formula	case	functional	PKA displacement magnitude Δr(t = 96 fs) [angstrom]	PKA displacement magnitude Δr(t = 141.28 fs) [angstrom]	PKA displacement magnitude Δr(t = 210.53 fs) [angstrom]	PKA displacement magnitude Δr(t = 313.32 fs) [angstrom]	PKA displacement magnitude Δr(t = 473.98 fs) [angstrom]	PKA displacement magnitude Δr(t = 703.78 fs) [angstrom]
WS2 (tungsten disulphide)	W primary knock-on atom (PKA), 2H polytype, bonded to 6 S, 150-atom supercell at 0 K, r2SCAN+rVV10 lattice, recoil along [-1 0.73 0.27 -0.02], 55° off a bond direction, passing 0.8 Å from the W atom 3.1 Å ahead, single trajectory at 51.4 eV recoil	r2SCAN molecular dynamics	2.96	3.06	2.73	2.18	1.76	2.09